## adsorbate-free Ru (0001) facet, surface Ru atom (bonded to 9 Ru, and to Cl of the adsorbate; level with the adsorbate-free surface's top heavy atom; one of 2 alike) beside intact adsorbed SiMe2Cl2, adsorption density 0.99 nm⁻²
r2SCAN on r2SCAN+rVV10 geometries results
remark: at best metastable, as a reacted form is lower
ground-state Bader charge of Ru: 0.02 e
Ru Bader charge (core-hole state, incl. hole charge): -0.25 e